Relaxed structures from a DFT study of the reaction PH2C(CH3)3(g) → PHC(CH3)3* + H* (dissociative adsorption; PHC(CH3)3 goes to the Ga atom and H to the P atom) at the two atoms of one dimer (bare Ga and bare P) on clean GaP(001)-2×4 with mixed dimers

They can include metastable forms, forms that only their symmetry keeps from distorting, and reference structures, such as a clean host or a free molecule. Many lattices were held, and may come from another functional. Learned potentials proposed many of the starting structures, and made any amorphous part.

A slab (4 C, 50 Ga, 35 H and 51 P atoms), relaxed in r2SCAN+rVV10 with the first 56 atoms held:
140
Lattice="15.3776 0 0 0 15.3776 0 0 0 27.5" pbc="T T F"
H 0.835 0 6
H 3.01 0 6
H 6.854 0 6
H 8.524 0 6
H 10.698 0 6
H 14.543 0 6
H 3.01 3.844 6
H 4.679 3.844 6
H 6.854 3.844 6
H 10.698 3.844 6
H 12.368 3.844 6
H 14.543 3.844 6
H 0.835 7.689 6
H 3.01 7.689 6
H 6.854 7.689 6
H 8.524 7.689 6
H 10.698 7.689 6
H 14.543 7.689 6
H 3.01 11.533 6
H 4.679 11.533 6
H 6.854 11.533 6
H 10.698 11.533 6
H 12.368 11.533 6
H 14.543 11.533 6
P 1.922 0 6.929
P 5.767 0 6.929
P 9.611 0 6.929
P 13.455 0 6.929
P 1.922 3.844 6.929
P 5.767 3.844 6.929
P 9.611 3.844 6.929
P 13.455 3.844 6.929
P 1.922 7.689 6.929
P 5.767 7.689 6.929
P 9.611 7.689 6.929
P 13.455 7.689 6.929
P 1.922 11.533 6.929
P 5.767 11.533 6.929
P 9.611 11.533 6.929
P 13.455 11.533 6.929
Ga 1.922 1.922 8.288
Ga 5.767 1.922 8.288
Ga 9.611 1.922 8.288
Ga 13.455 1.922 8.288
Ga 1.922 5.767 8.288
Ga 5.767 5.767 8.288
Ga 9.611 5.767 8.288
Ga 13.455 5.767 8.288
Ga 1.922 9.611 8.288
Ga 5.767 9.611 8.288
Ga 9.611 9.611 8.288
Ga 13.455 9.611 8.288
Ga 1.922 13.455 8.288
Ga 5.767 13.455 8.288
Ga 9.611 13.455 8.288
Ga 13.455 13.455 8.288
P 3.851 1.919 9.62
P 11.56 1.917 9.62
P 7.705 1.975 9.625
P 7.705 5.724 9.601
P 3.85 5.774 9.625
P 11.561 5.778 9.626
P 3.849 9.602 9.616
P 11.562 9.598 9.618
P 7.705 9.655 9.628
P 7.704 13.409 9.6
P 3.85 13.459 9.625
P 11.561 13.465 9.627
P 0.021 1.959 9.732
P 0.02 5.738 9.742
P 0.02 9.641 9.732
P 0.02 13.428 9.739
Ga 3.911 0.005 10.941
Ga 3.906 7.695 10.947
Ga 7.739 7.674 10.903
Ga 7.738 15.367 10.881
Ga 11.661 0.01 10.95
Ga 3.916 3.842 10.998
Ga 11.53 3.842 10.992
Ga 7.765 3.869 11.023
Ga 11.657 7.695 10.959
Ga 3.914 11.521 10.993
Ga 11.528 11.522 10.985
Ga 7.765 11.551 11.022
Ga 0.043 0.01 11.123
Ga 0.042 7.695 11.135
Ga 0.081 3.843 11.202
Ga 0.08 11.53 11.191
P 5.829 7.643 12.224
P 9.686 7.64 12.193
P 5.838 15.332 12.222
P 9.68 15.335 12.181
P 5.861 3.888 12.374
P 9.627 3.887 12.408
P 5.857 11.563 12.369
P 9.63 11.56 12.403
P 2.062 0.039 12.501
P 13.394 3.826 12.532
P 2.065 7.714 12.51
P 13.398 11.502 12.522
P 13.457 0.04 12.555
P 2.091 3.831 12.583
P 13.452 7.717 12.561
P 2.085 11.504 12.574
Ga 3.155 5.803 13.434
Ga 12.354 5.789 13.435
Ga 3.114 13.486 13.39
Ga 12.387 13.475 13.388
Ga 3.247 1.905 13.522
Ga 12.242 1.915 13.528
Ga 3.258 9.577 13.534
Ga 12.236 9.592 13.534
Ga 9.558 1.839 13.595
Ga 5.922 1.855 13.602
Ga 5.948 9.536 13.605
Ga 9.548 9.518 13.605
Ga 5.692 5.844 13.804
Ga 9.814 5.853 13.808
Ga 5.62 13.505 13.799
Ga 9.881 13.523 13.786
Ga 7.749 14.463 14.711
Ga 7.754 6.713 14.958
P 7.745 1.429 15.093
P 7.749 9.127 15.111
H 6.399 3.932 16.531
H 8.942 3.871 16.786
P 7.685 6.432 17.371
C 6.301 4.087 17.609
H 5.389 4.662 17.798
C 8.805 3.988 17.865
H 6.63 7.168 17.952
H 6.187 3.101 18.072
H 8.765 7.028 18.058
C 7.536 4.779 18.193
H 8.724 2.983 18.291
H 9.695 4.468 18.285
C 7.388 4.956 19.704
H 6.488 5.523 19.958
H 8.252 5.468 20.137
H 7.309 3.971 20.177

A slab (4 C, 50 Ga, 35 H and 51 P atoms), relaxed in r2SCAN+rVV10 with the first 56 atoms held:
140
Lattice="15.3776 0 0 0 15.3776 0 0 0 27.5" pbc="T T F"
H 0.835 0 6
H 3.01 0 6
H 6.854 0 6
H 8.524 0 6
H 10.698 0 6
H 14.543 0 6
H 3.01 3.844 6
H 4.679 3.844 6
H 6.854 3.844 6
H 10.698 3.844 6
H 12.368 3.844 6
H 14.543 3.844 6
H 0.835 7.689 6
H 3.01 7.689 6
H 6.854 7.689 6
H 8.524 7.689 6
H 10.698 7.689 6
H 14.543 7.689 6
H 3.01 11.533 6
H 4.679 11.533 6
H 6.854 11.533 6
H 10.698 11.533 6
H 12.368 11.533 6
H 14.543 11.533 6
P 1.922 0 6.929
P 5.767 0 6.929
P 9.611 0 6.929
P 13.455 0 6.929
P 1.922 3.844 6.929
P 5.767 3.844 6.929
P 9.611 3.844 6.929
P 13.455 3.844 6.929
P 1.922 7.689 6.929
P 5.767 7.689 6.929
P 9.611 7.689 6.929
P 13.455 7.689 6.929
P 1.922 11.533 6.929
P 5.767 11.533 6.929
P 9.611 11.533 6.929
P 13.455 11.533 6.929
Ga 1.922 1.922 8.288
Ga 5.767 1.922 8.288
Ga 9.611 1.922 8.288
Ga 13.455 1.922 8.288
Ga 1.922 5.767 8.288
Ga 5.767 5.767 8.288
Ga 9.611 5.767 8.288
Ga 13.455 5.767 8.288
Ga 1.922 9.611 8.288
Ga 5.767 9.611 8.288
Ga 9.611 9.611 8.288
Ga 13.455 9.611 8.288
Ga 1.922 13.455 8.288
Ga 5.767 13.455 8.288
Ga 9.611 13.455 8.288
Ga 13.455 13.455 8.288
P 3.85 1.92 9.62
P 11.56 1.918 9.621
P 7.705 1.97 9.624
P 7.705 5.722 9.602
P 3.851 5.773 9.627
P 11.56 5.775 9.628
P 3.85 9.599 9.623
P 11.561 9.593 9.625
P 7.705 9.654 9.627
P 7.704 13.408 9.601
P 3.849 13.465 9.623
P 11.562 13.471 9.624
P 0.02 1.96 9.734
P 0.02 5.736 9.745
P 0.02 9.638 9.731
P 0.02 13.431 9.739
Ga 3.907 0.009 10.944
Ga 7.738 7.674 10.9
Ga 7.737 15.365 10.885
Ga 11.661 0.013 10.953
Ga 3.912 3.842 11.002
Ga 11.529 3.843 10.998
Ga 7.765 3.862 11.022
Ga 3.915 7.687 10.955
Ga 11.648 7.684 10.968
Ga 3.913 11.53 10.984
Ga 7.764 11.547 11.016
Ga 11.528 11.531 10.976
Ga 0.042 0.012 11.126
Ga 0.043 7.694 11.133
Ga 0.08 3.842 11.211
Ga 0.08 11.529 11.178
P 5.842 7.629 12.234
P 9.672 7.624 12.203
P 5.835 15.336 12.222
P 9.68 15.338 12.183
P 5.86 3.887 12.37
P 9.625 3.889 12.408
P 5.854 11.583 12.357
P 9.631 11.583 12.39
P 2.06 0.041 12.504
P 13.39 3.83 12.536
P 2.064 7.683 12.513
P 13.404 11.521 12.517
P 13.457 0.042 12.557
P 2.092 3.836 12.586
P 13.455 7.684 12.564
P 2.078 11.52 12.57
Ga 3.116 13.5 13.408
Ga 12.381 13.49 13.404
Ga 3.246 1.912 13.527
Ga 12.239 1.92 13.531
Ga 3.201 5.783 13.476
Ga 12.305 5.769 13.476
Ga 3.177 9.571 13.474
Ga 12.32 9.585 13.469
Ga 9.556 1.844 13.599
Ga 5.922 1.859 13.606
Ga 9.722 9.538 13.559
Ga 5.777 9.555 13.564
Ga 5.769 5.83 13.835
Ga 5.623 13.516 13.804
Ga 9.877 13.534 13.794
Ga 9.734 5.844 13.853
Ga 7.748 14.483 14.717
P 7.75 8.977 14.849
P 7.745 1.437 15.1
Ga 7.738 6.508 15.273
H 7.756 9.686 16.073
H 8.957 4.087 16.529
H 6.396 4.004 16.64
C 8.978 4.146 17.621
P 7.518 6.605 17.6
C 6.474 4.05 17.731
H 8.862 7.021 17.83
H 9.878 4.693 17.916
H 9.057 3.12 18.002
H 6.519 3.018 18.096
H 5.564 4.516 18.121
C 7.722 4.816 18.173
C 7.792 4.84 19.704
H 7.871 3.816 20.089
H 6.9 5.301 20.136
H 8.665 5.399 20.054

A slab (4 C, 50 Ga, 35 H and 51 P atoms), relaxed in r2SCAN+rVV10 with the first 56 atoms held:
140
Lattice="15.3776 0 0 0 15.3776 0 0 0 27.5" pbc="T T F"
H 0.835 0 6
H 3.01 0 6
H 6.854 0 6
H 8.524 0 6
H 10.698 0 6
H 14.543 0 6
H 3.01 3.844 6
H 4.679 3.844 6
H 6.854 3.844 6
H 10.698 3.844 6
H 12.368 3.844 6
H 14.543 3.844 6
H 0.835 7.689 6
H 3.01 7.689 6
H 6.854 7.689 6
H 8.524 7.689 6
H 10.698 7.689 6
H 14.543 7.689 6
H 3.01 11.533 6
H 4.679 11.533 6
H 6.854 11.533 6
H 10.698 11.533 6
H 12.368 11.533 6
H 14.543 11.533 6
P 1.922 0 6.929
P 5.767 0 6.929
P 9.611 0 6.929
P 13.455 0 6.929
P 1.922 3.844 6.929
P 5.767 3.844 6.929
P 9.611 3.844 6.929
P 13.455 3.844 6.929
P 1.922 7.689 6.929
P 5.767 7.689 6.929
P 9.611 7.689 6.929
P 13.455 7.689 6.929
P 1.922 11.533 6.929
P 5.767 11.533 6.929
P 9.611 11.533 6.929
P 13.455 11.533 6.929
Ga 1.922 1.922 8.288
Ga 5.767 1.922 8.288
Ga 9.611 1.922 8.288
Ga 13.455 1.922 8.288
Ga 1.922 5.767 8.288
Ga 5.767 5.767 8.288
Ga 9.611 5.767 8.288
Ga 13.455 5.767 8.288
Ga 1.922 9.611 8.288
Ga 5.767 9.611 8.288
Ga 9.611 9.611 8.288
Ga 13.455 9.611 8.288
Ga 1.922 13.455 8.288
Ga 5.767 13.455 8.288
Ga 9.611 13.455 8.288
Ga 13.455 13.455 8.288
P 3.851 1.917 9.621
P 11.56 1.916 9.621
P 7.706 1.971 9.627
P 7.705 5.72 9.602
P 3.85 5.773 9.626
P 11.561 5.777 9.628
P 3.848 9.602 9.616
P 11.562 9.598 9.618
P 7.705 9.657 9.628
P 7.704 13.408 9.602
P 3.851 13.458 9.627
P 11.561 13.465 9.627
P 0.02 1.959 9.732
P 0.02 5.738 9.742
P 0.02 9.642 9.732
P 0.02 13.428 9.739
Ga 3.911 0.004 10.943
Ga 3.903 7.696 10.947
Ga 7.738 7.673 10.897
Ga 7.735 15.365 10.887
Ga 11.659 0.009 10.951
Ga 3.916 3.841 10.999
Ga 11.529 3.841 10.994
Ga 7.766 3.864 11.025
Ga 11.665 7.695 10.957
Ga 3.912 11.518 10.994
Ga 11.529 11.521 10.986
Ga 7.764 11.551 11.024
Ga 0.039 0.01 11.122
Ga 0.043 7.695 11.134
Ga 0.082 3.844 11.202
Ga 0.079 11.53 11.19
P 5.828 7.639 12.22
P 9.688 7.64 12.185
P 5.836 15.325 12.228
P 9.68 15.332 12.185
P 5.862 3.881 12.377
P 9.627 3.881 12.412
P 5.856 11.558 12.371
P 9.63 11.56 12.404
P 2.059 0.039 12.5
P 13.395 3.83 12.534
P 2.064 7.715 12.509
P 13.398 11.503 12.523
P 13.456 0.039 12.556
P 2.091 3.832 12.584
P 13.455 7.718 12.563
P 2.082 11.499 12.574
Ga 3.156 5.804 13.434
Ga 12.354 5.793 13.434
Ga 3.103 13.483 13.386
Ga 12.386 13.475 13.392
Ga 3.245 1.905 13.527
Ga 12.248 1.918 13.53
Ga 3.259 9.573 13.536
Ga 12.237 9.593 13.535
Ga 5.923 1.849 13.606
Ga 9.567 1.833 13.603
Ga 5.952 9.529 13.602
Ga 9.55 9.514 13.6
Ga 5.694 5.841 13.804
Ga 9.814 5.857 13.8
Ga 5.606 13.496 13.806
Ga 9.879 13.521 13.792
Ga 7.741 14.454 14.716
Ga 7.754 6.721 14.949
P 7.747 1.419 15.098
P 7.753 9.13 15.109
H 6.452 3.914 16.597
H 9.006 3.904 16.641
P 7.731 6.427 17.356
C 6.45 4.037 17.683
C 8.968 4.021 17.727
H 5.539 4.569 17.974
H 6.656 7.104 17.973
H 8.797 7.085 18.008
H 6.418 3.035 18.124
H 9.875 4.538 18.057
H 8.968 3.016 18.161
C 7.705 4.764 18.171
C 7.678 4.923 19.691
H 6.789 5.465 20.025
H 8.562 5.452 20.058
H 7.663 3.931 20.157

A slab (4 C, 50 Ga, 35 H and 51 P atoms), relaxed in r2SCAN+rVV10 with the first 56 atoms held:
140
Lattice="15.3776 0 0 0 15.3776 0 0 0 27.5" pbc="T T F"
H 0.835 0 6
H 3.01 0 6
H 6.854 0 6
H 8.524 0 6
H 10.698 0 6
H 14.543 0 6
H 3.01 3.844 6
H 4.679 3.844 6
H 6.854 3.844 6
H 10.698 3.844 6
H 12.368 3.844 6
H 14.543 3.844 6
H 0.835 7.689 6
H 3.01 7.689 6
H 6.854 7.689 6
H 8.524 7.689 6
H 10.698 7.689 6
H 14.543 7.689 6
H 3.01 11.533 6
H 4.679 11.533 6
H 6.854 11.533 6
H 10.698 11.533 6
H 12.368 11.533 6
H 14.543 11.533 6
P 1.922 0 6.929
P 5.767 0 6.929
P 9.611 0 6.929
P 13.455 0 6.929
P 1.922 3.844 6.929
P 5.767 3.844 6.929
P 9.611 3.844 6.929
P 13.455 3.844 6.929
P 1.922 7.689 6.929
P 5.767 7.689 6.929
P 9.611 7.689 6.929
P 13.455 7.689 6.929
P 1.922 11.533 6.929
P 5.767 11.533 6.929
P 9.611 11.533 6.929
P 13.455 11.533 6.929
Ga 1.922 1.922 8.288
Ga 5.767 1.922 8.288
Ga 9.611 1.922 8.288
Ga 13.455 1.922 8.288
Ga 1.922 5.767 8.288
Ga 5.767 5.767 8.288
Ga 9.611 5.767 8.288
Ga 13.455 5.767 8.288
Ga 1.922 9.611 8.288
Ga 5.767 9.611 8.288
Ga 9.611 9.611 8.288
Ga 13.455 9.611 8.288
Ga 1.922 13.455 8.288
Ga 5.767 13.455 8.288
Ga 9.611 13.455 8.288
Ga 13.455 13.455 8.288
P 3.85 1.912 9.618
P 11.561 1.912 9.618
P 7.705 1.965 9.623
P 7.705 5.719 9.599
P 3.85 5.775 9.625
P 11.561 5.779 9.627
P 3.848 9.607 9.615
P 11.563 9.604 9.616
P 7.705 9.664 9.624
P 7.704 13.406 9.605
P 3.853 13.457 9.632
P 11.559 13.464 9.632
P 0.02 1.958 9.732
P 0.02 5.738 9.741
P 0.021 9.642 9.733
P 0.02 13.427 9.742
Ga 3.913 0.004 10.947
Ga 3.898 7.701 10.941
Ga 7.738 7.678 10.882
Ga 7.736 15.363 10.89
Ga 11.656 0.008 10.956
Ga 3.909 3.836 10.99
Ga 11.532 3.838 10.986
Ga 7.766 3.857 11.013
Ga 11.67 7.702 10.951
Ga 3.917 11.518 11.003
Ga 11.525 11.522 10.995
Ga 7.765 11.551 11.033
Ga 0.039 0.01 11.125
Ga 0.043 7.695 11.133
Ga 0.079 3.843 11.199
Ga 0.081 11.529 11.196
P 5.829 7.649 12.202
P 9.688 7.653 12.166
P 5.839 15.33 12.234
P 9.677 15.335 12.192
P 5.858 3.871 12.355
P 9.628 3.874 12.392
P 5.861 11.553 12.388
P 9.625 11.554 12.421
P 2.06 0.04 12.504
P 13.394 3.828 12.53
P 2.064 7.715 12.508
P 13.396 11.502 12.529
P 13.454 0.038 12.559
P 2.089 3.831 12.58
P 13.456 7.719 12.561
P 2.086 11.498 12.581
Ga 3.16 5.803 13.421
Ga 12.349 5.793 13.42
Ga 3.107 13.485 13.393
Ga 12.384 13.474 13.401
Ga 3.244 1.908 13.523
Ga 12.245 1.918 13.526
Ga 3.267 9.567 13.541
Ga 12.232 9.589 13.538
Ga 9.566 1.841 13.608
Ga 5.92 1.857 13.612
Ga 5.966 9.514 13.619
Ga 9.538 9.5 13.615
Ga 9.809 5.856 13.749
Ga 5.704 5.833 13.751
Ga 5.612 13.503 13.812
Ga 9.874 13.525 13.801
Ga 7.741 14.474 14.736
Ga 7.749 6.688 14.916
P 7.745 1.453 15.114
P 7.751 9.082 15.145
H 5.046 5.114 16.681
H 8.326 4.241 16.794
P 7.926 5.569 17.059
H 5.775 3.579 17.183
C 5.426 4.554 17.539
H 5.698 7.291 17.844
H 8.991 5.969 17.899
H 4.595 4.386 18.233
C 6.535 5.32 18.266
C 6.043 6.702 18.699
H 7.403 3.531 19.161
H 6.828 7.27 19.207
H 5.206 6.588 19.396
C 7.035 4.514 19.465
H 7.837 5.035 19.996
H 6.209 4.361 20.169

A slab (4 C, 50 Ga, 35 H and 51 P atoms), relaxed in r2SCAN+rVV10 with the first 56 atoms held:
140
Lattice="15.3776 0 0 0 15.3776 0 0 0 27.5" pbc="T T F"
H 0.835 0 6
H 3.01 0 6
H 6.854 0 6
H 8.524 0 6
H 10.698 0 6
H 14.543 0 6
H 3.01 3.844 6
H 4.679 3.844 6
H 6.854 3.844 6
H 10.698 3.844 6
H 12.368 3.844 6
H 14.543 3.844 6
H 0.835 7.689 6
H 3.01 7.689 6
H 6.854 7.689 6
H 8.524 7.689 6
H 10.698 7.689 6
H 14.543 7.689 6
H 3.01 11.533 6
H 4.679 11.533 6
H 6.854 11.533 6
H 10.698 11.533 6
H 12.368 11.533 6
H 14.543 11.533 6
P 1.922 0 6.929
P 5.767 0 6.929
P 9.611 0 6.929
P 13.455 0 6.929
P 1.922 3.844 6.929
P 5.767 3.844 6.929
P 9.611 3.844 6.929
P 13.455 3.844 6.929
P 1.922 7.689 6.929
P 5.767 7.689 6.929
P 9.611 7.689 6.929
P 13.455 7.689 6.929
P 1.922 11.533 6.929
P 5.767 11.533 6.929
P 9.611 11.533 6.929
P 13.455 11.533 6.929
Ga 1.922 1.922 8.288
Ga 5.767 1.922 8.288
Ga 9.611 1.922 8.288
Ga 13.455 1.922 8.288
Ga 1.922 5.767 8.288
Ga 5.767 5.767 8.288
Ga 9.611 5.767 8.288
Ga 13.455 5.767 8.288
Ga 1.922 9.611 8.288
Ga 5.767 9.611 8.288
Ga 9.611 9.611 8.288
Ga 13.455 9.611 8.288
Ga 1.922 13.455 8.288
Ga 5.767 13.455 8.288
Ga 9.611 13.455 8.288
Ga 13.455 13.455 8.288
P 3.85 1.913 9.619
P 11.562 1.91 9.617
P 7.705 1.974 9.627
P 7.703 5.72 9.599
P 3.853 5.771 9.627
P 11.562 5.771 9.623
P 3.85 9.603 9.616
P 11.563 9.598 9.62
P 7.704 9.663 9.625
P 7.703 13.412 9.6
P 3.85 13.456 9.63
P 11.56 13.465 9.623
P 0.02 1.956 9.729
P 0.019 5.745 9.745
P 0.02 9.646 9.734
P 0.018 13.425 9.745
Ga 3.909 0.003 10.945
Ga 11.661 0.005 10.948
Ga 3.913 7.696 10.943
Ga 7.744 7.677 10.884
Ga 7.734 15.367 10.887
Ga 3.916 3.834 10.996
Ga 11.529 3.833 10.984
Ga 7.765 3.867 11.024
Ga 11.66 7.687 10.95
Ga 3.91 11.516 10.999
Ga 11.524 11.526 10.985
Ga 7.769 11.558 11.022
Ga 0.036 0.008 11.125
Ga 0.045 7.704 11.137
Ga 0.082 3.843 11.189
Ga 0.076 11.529 11.203
P 5.842 7.65 12.227
P 9.684 7.641 12.169
P 5.835 15.332 12.231
P 9.681 15.337 12.182
P 5.86 3.884 12.376
P 9.631 3.871 12.403
P 5.859 11.571 12.374
P 9.63 11.554 12.393
P 2.056 0.04 12.502
P 13.401 3.817 12.52
P 2.076 7.732 12.497
P 13.377 11.506 12.524
P 13.453 0.035 12.557
P 2.085 3.822 12.576
P 13.443 7.73 12.558
P 2.084 11.496 12.583
Ga 3.124 5.804 13.392
Ga 12.388 5.786 13.393
Ga 3.104 13.487 13.389
Ga 12.377 13.478 13.405
Ga 3.25 1.899 13.536
Ga 12.24 1.912 13.536
Ga 9.554 1.833 13.606
Ga 5.936 1.856 13.611
Ga 6.038 9.548 13.6
Ga 9.726 9.512 13.605
Ga 3.299 9.581 13.566
Ga 12.346 9.605 13.651
Ga 5.636 5.831 13.811
Ga 9.881 5.837 13.775
Ga 5.61 13.51 13.816
Ga 9.86 13.515 13.766
Ga 7.777 6.804 14.72
H 0.52 9.159 14.669
Ga 7.746 14.474 14.723
H 15.304 11.595 15.046
P 7.748 1.439 15.114
P 7.84 9.139 15.093
C 0.588 9.018 15.752
P 13.312 9.639 15.909
H 0.355 7.97 15.969
H 1.625 9.197 16.061
C 15.376 11.429 16.126
H 1.027 11.649 16.431
H 13 8.417 16.545
C 15.043 9.982 16.497
H 14.716 12.138 16.634
H 12.542 10.498 16.725
C 15.134 9.773 18.008
H 14.903 8.742 18.287
H 0.777 9.991 18.342
H 14.455 10.438 18.55
